{"compound": "tetragonal MoZr4Ge3", "space_group": "#140", "system": "(1 0 0) facet", "method": "LDA", "surface energy [J/m²]": 2.2}
{"compound": "LiAl5As4Se2", "space_group": "Pmc21", "method": "r²SCAN+rVV10", "volume [Å³ per atom]": 23}